{"formula": "perovskite LaNiO3", "sg": "R-3c, rhombohedral", "case": "+3% biaxial strain parallel to (0001)", "xc": "SevenNet-0 (machine-learned potential)", "ΔE vs. the undeformed cell [meV/atom]": 13.31, "⟨σ∥⟩ (tension positive) [GPa]": 6.200}
{"formula": "YbCo2Ga2", "sg": "I4/mmm, tetragonal", "case": "-1% biaxial strain parallel to (001)", "xc": "MACE-MPA-0 (machine-learned potential)", "ΔE vs. the undeformed cell [meV/atom]": 1.159, "⟨σ∥⟩ (tension positive) [GPa]": -1.132}
{"formula": "IrCuAl2", "sg": "Cmme", "case": "-2.4% uniaxial strain along [010], other dimensions held", "xc": "PET-OMat-S (machine-learned potential)", "ΔE vs. the undeformed cell [meV/atom]": 8.219, "σ (uniaxial, tension positive) [GPa]": -8.362}
{"formula": "Pb4SbAsBr2", "sg": "I-4m2, tetragonal", "case": "biaxially strained by +4.5% in the (001) plane, cell otherwise fixed", "xc": "MS0", "ΔE vs. the undeformed cell [meV/atom]": 34.91, "⟨σ∥⟩ (tension positive) [GPa]": 3.466}
{"formula": "Ga2Al3P5", "sg": "Cm, monoclinic", "case": "ε_[100] = -1.5%, uniaxial", "xc": "MACE-MPA-0+D3(BJ) (machine-learned potential)", "ΔE vs. the undeformed cell [meV/atom]": 1.963, "σ (uniaxial, tension positive) [GPa]": -2.069}
{"formula": "tellurium dioxide", "sg": "Ima2, orthorhombic", "case": "sheared by +4.5% between the [001] and [100] axes", "xc": "r2SCAN meta-GGA", "ΔE vs. the undeformed cell [meV/atom]": 1.047, "σ_shear [GPa]": 0.442}
{"formula": "Pd3Cu3Au2", "sg": "Cmmm, orthorhombic", "case": "+1% biaxial strain parallel to (001)", "xc": "EAM (force field)", "ΔE vs. the undeformed cell [meV/atom]": 0.921, "⟨σ∥⟩ (tension positive) [GPa]": 0.993}
{"formula": "Nb3Ru4In", "sg": "R-3m, rhombohedral", "case": "biaxially strained by +1.5% in the (0001) plane, cell otherwise fixed", "xc": "MACE-MPA-0 (machine-learned potential)", "ΔE vs. the undeformed cell [meV/atom]": 9.758, "⟨σ∥⟩ (tension positive) [GPa]": 6.162}
{"formula": "Zn8SeTe7", "sg": "Pmm2, orthorhombic", "case": "sheared by +2.4% between the [100] and [001] axes", "xc": "PET-OMat-S (machine-learned potential)", "ΔE vs. the undeformed cell [meV/atom]": 1.493, "σ_shear [GPa]": 0.695}
{"formula": "Lu4ZrAg5", "sg": "P4/mmm", "case": "+1.8% shear strain between [001] and [110]", "xc": "SevenNet-0 (machine-learned potential)", "ΔE vs. the undeformed cell [meV/atom]": 0.528, "σ_shear [GPa]": 0.417}
{"formula": "B1 indium nitride", "case": "-2.4% biaxial strain parallel to (001)", "xc": "DFT-LDA", "ΔE vs. the undeformed cell [meV/atom]": 16.49, "⟨σ∥⟩ (tension positive) [GPa]": -9.206}
{"formula": "Ti2Cu3", "sg": "P4/nmm, tetragonal", "case": "sheared by +1.12% between the [100] and [001] axes", "xc": "SevenNet-l3i5 (machine-learned potential)", "ΔE vs. the undeformed cell [meV/atom]": 0.304, "σ_shear [GPa]": 0.630}
{"formula": "Ir2Cu3Al3", "sg": "P3m1, trigonal", "case": "+1.5% biaxial strain parallel to (0001)", "xc": "PET-OMAD-S (machine-learned potential)", "ΔE vs. the undeformed cell [meV/atom]": 5.682, "⟨σ∥⟩ (tension positive) [GPa]": 4.414}
{"formula": "barium disilicide", "sg": "P4_332, cubic", "case": "-1.2% biaxial strain parallel to (001)", "xc": "SG4", "ΔE vs. the undeformed cell [meV/atom]": 2.128, "⟨σ∥⟩ (tension positive) [GPa]": -1.136}
{"formula": "CoAg4Cu3", "sg": "P3m1, trigonal", "case": "+0.75% biaxial strain parallel to (10-10)", "xc": "MACE-MPA-0 (machine-learned potential)", "ΔE vs. the undeformed cell [meV/atom]": 0.776, "⟨σ∥⟩ (tension positive) [GPa]": 1.085}
{"formula": "Mn2CoAl3", "sg": "P4/mmm, tetragonal", "case": "-3% biaxial strain parallel to (001)", "xc": "GGA-PBEsol", "ΔE vs. the undeformed cell [meV/atom]": 16.36, "⟨σ∥⟩ (tension positive) [GPa]": -7.061}